Calculated properties

compound  symmetry  case  functional  result  experimental value
CrAu₅  No. 65  on the lattice of WAu5  AM05  total magnetic moment per atom 0.69 μB per atom  -
Ca₄Pd  No. 221  -  DFT-PBEsol  V/N 35.4 Å³/atom  -
Li₅NI₂  No. 71  -  DFT-r2SCAN  average lattice thermal conductivity at 300 K 2.115 W/m-K; orientation-averaged phonon thermal conductivity at 300 K for isotopically pure material 2.126 W/m-K  -
LiNbO3-type MgTiO₃  No. 161  -  DD-r2SCANH  calculated band gap Eg 5.59 eV  MgTiO3 (R-3): band gap 3.7 eV (298 K)